{"formula": "MgCd₂O₃", "sg": "Cc, no. 9", "xc": "r2SCAN", "cell volume per atom [Å^3/atom]": 14.6}
{"formula": "TiSe", "sg": "P-6m2, no. 187", "case": "substitutional I impurity at the Se site, site fraction 1/18", "xc": "GFN1-xTB (tight binding)", "density of states N(E) averaged over approximately EF ± 0.4 eV [states/eV per atom]": 3.308}
{"formula": "(1 0 0) CaHOF surface", "sg": "Pmn2₁, no. 31", "case": "film thickness 5.3 Å", "xc": "PET-OMAD-S (machine-learned potential)", "specific surface energy [J/m2]": 0.86}
{"formula": "ordered Cs₂CaCl₂I₁.₅Br₀.₅", "sg": "Amm2, no. 38", "xc": "PET-OMAD-S (machine-learned potential)", "bulk modulus B0 [GPa]": 16}
{"formula": "Zr3Ti3Ge2P", "sg": "P-62m", "case": "neutral Ge vacancy, 27-atom cell", "xc": "PBEsol", "density of states N(E) averaged over approximately EF ± 0.4 eV [states/eV per atom]": 0.638}
{"formula": "(0 1 0) Cu₂CdGeSSe₃ surface", "sg": "Cm, no. 8", "case": "film thickness 8.0 Å", "xc": "HSEsol", "electron affinity (EA) [eV]": 4.22}
{"formula": "(1 1 0) TaPd₅Zn₄ surface", "sg": "P4/mmm, no. 123", "case": "film thickness 6.0 Å", "xc": "HSE06", "calculated band gap [eV]": 0.00}
{"formula": "YRhAl₅", "sg": "P4/mmm, no. 123", "case": "neutral Rh vacancy, 56-atom supercell", "xc": "vdW-DF3-opt2", "remark": "doubtful", "density of states N(E) averaged over approximately EF ± 0.4 eV [states/eV per atom]": 0.272}
{"formula": "BaNi2Si", "sg": "Pmmn", "case": "(100) surface, 10.0 Å film", "xc": "PBEsol", "density of states N(E) averaged over approximately EF ± 0.2 eV [states/eV per atom]": 0.594}
{"formula": "(1 1 0) Ta₂MoN₃ surface", "sg": "Pmc2₁, no. 26", "case": "film thickness 8.2 Å", "xc": "WC", "remark": "doubtful: it includes the strain energy of another functional's geometry", "specific surface energy [J/m2]": 2.60}
{"formula": "Y₄IrSi₇", "sg": "P-6m2, no. 187", "case": "intermediate pair", "xc": "PBEsol", "remark": "doubtful", "density of states N(E) averaged over approximately EF ± 0.4 eV [states/eV per atom]": 0.349}
{"formula": "Ba4SnP", "sg": "P4/mmm", "case": "neutral Sn vacancy, 24-atom cell, from the pure elements", "xc": "r2SCAN+SOC", "remark": "doubtful: it includes the strain energy of another functional's geometry", "formation energy E_f [eV]": 2.90}
{"formula": "MgTi₄O₈", "sg": "F-43m, no. 216", "xc": "BEEF-vdW", "density of states N(E) averaged over approximately EF ± 0.4 eV [states/eV per atom]": 0.387}
{"formula": "(11-20) Sc₂SbTe surface", "sg": "R3m, no. 160", "case": "film thickness 6.0 Å", "xc": "PBEsol", "calculated band gap [eV]": 0.00}
{"formula": "Na₂ScO₆I", "sg": "R-3, no. 148", "case": "substitutional Br impurity at the I site, site fraction 1/4", "xc": "r2SCAN", "a-axis lattice constant [Å]": 5.452, "cell length c [Å]": 13.35, "doped-site bond distance d_avg, averaged over the 6 nearest neighbours [Å]": 1.788, "relative change in volume per atom [%]": -1.675}
{"formula": "Hf₃Ta₂S₃Se₇", "sg": "P3m1, no. 156", "case": "substitutional F impurity at the S site (site 2 of 3), site fraction 1/9", "xc": "r2SCAN+D3(BJ)", "density of states N(E) averaged over approximately EF ± 0.4 eV [states/eV per atom]": 0.356}
{"formula": "(1 0 0) NiSi₂P₃ surface", "sg": "Imm2, no. 44", "case": "film thickness 7.0 Å", "xc": "r2SCAN", "mean NN distance [Å]": 2.203, "slab thickness between the outermost nuclei [Å]": 6.894, "closest atom–atom distance [Å]": 2.150}
{"formula": "Au₂CuZrTe₄", "sg": "Fmm2, no. 42", "xc": "HSEsol", "remark": "doubtful: it relaxed to a cell whose proportions differ from the given one's by over 8%", "cell volume per atom [Å^3/atom]": 29.4}
{"formula": "CaMg₈Al₄", "sg": "C2/m, no. 12", "case": "neutral Mg-on-Al antisite defect, 26-atom supercell", "xc": "r2SCAN", "mean outward NN displacement Δr around the defect [Å]": 0.040, "largest displacement of a host atom [Å]": 0.053}
{"formula": "InTe", "sg": "Fm-3m, no. 225", "case": "substitutional W impurity at the In site, site fraction 1/16", "xc": "PBEsol", "substitutional energy [eV]": 2.05}
{"formula": "ordered PdSe₀.₅S₁.₅", "sg": "Pc, no. 7", "case": "isolated sheet, 2-layer", "xc": "rVV10", "E_vac − E_VBM [eV]": 5.18}
{"formula": "Rb₂TlP", "sg": "Amm2, no. 38", "xc": "r2SCAN", "a-axis lattice constant [Å]": 4.281, "cell parameter along the b axis [Å]": 5.399, "cell length c [Å]": 13.18, "crystallographic density Dx [g/cc]": 4.428, "mean NN distance [Å]": 3.136, "average distance between P and its 2 nearest neighbours [Å]": 2.701}
{"formula": "Cs₂V₅O₁₃", "sg": "I4mm, no. 107", "xc": "HSE12s", "remark": "doubtful", "calculated largest energy gap near the Fermi level [eV]": 2.994}
{"formula": "RuNi₃Si₄", "sg": "R3, no. 146", "xc": "vdW-DF-cx", "density of states N(E) averaged over approximately EF ± 0.4 eV [states/eV per atom]": 0.304}